DFT-PBEsol run on BP [P6̄m2, #187] finished: D(E) averaged from about 0.2 eV below to about 0.2 eV above E_F = 0.303 states/eV per atom, mean Fermi speed = 14.22 10⁵ m/s, ΔE relative to the ZB phase = 1227 meV atom⁻¹
WC run on NbN [P-62m] finished: D(E) averaged from about 0.2 eV below to about 0.2 eV above E_F = 0.144 states/eV per atom